Computed values

formula  symmetry  case  theory  remark  result
In4Al4Se7S  Pm  -  rev-vdW-DF2  -  hole effective mass mh* harmonically averaged over directions 1.127 m_e; mixing energy relative to InAlS2 and InAlSe2 in the Pnma structure -1.718 meV atom⁻¹
Fr3HBr2  #164  -  PBEsol  doubtful  hole effective mass mh* harmonically averaged over directions 5.329 m_e
As2O3  #5  freestanding sheet, N = 3 layers  BEEF-vdW  -  hole effective mass mh* harmonically averaged over directions 1.127 m_e
BeZn3Te3S  R3m  -  r2SCAN  -  hole effective mass mh* harmonically averaged over directions 0.339 m_e; Hill shear modulus 31.19 GPa; polycrystalline Young's modulus (Hill) 79.36 GPa; highest Γ-point phonon frequency of the simulation cell 431.3 cm⁻¹; mixing energy relative to BeZn3Te4 and BeZn3S4 in the P-43m structure 51.42 meV atom⁻¹; VRH Poisson's ratio 0.272
CaZnAsCl  #166  freestanding sheet, N = 2 layers  r2SCAN+D4  -  hole effective mass mh* harmonically averaged over directions 0.232 m_e
Hf3ZrNi4Ga2Sb2  #5  -  r2SCAN  -  hole effective mass mh* harmonically averaged over directions 0.568 m_e; mixing energy relative to Zr2Ni2GaSb and Hf2Ni2GaSb in the I-42d structure 0.503 meV atom⁻¹
hexagonal La2O3  -  -  PBEsol  doubtful  hole effective mass mh* harmonically averaged over directions 1.556 m_e
Ag2Zn2AlGaSe6  #1  -  PBEsol  doubtful: the gap is so narrow that the bands may be inverted  hole effective mass mh* harmonically averaged over directions 0.819 m_e